Simulation summary

## Zn2Si2P3Sb in C2
r2SCAN results
me*: 0.30 m₀

## LaGaSe2 in No. 31
AM05 results
me*: 0.53 m₀

## Cu4Hg2SiGeS8 in No. 6
BEEF-vdW results
me*: 0.13 m₀

## KInCl3 in No. 146
MS0 results
me*: 0.63 m₀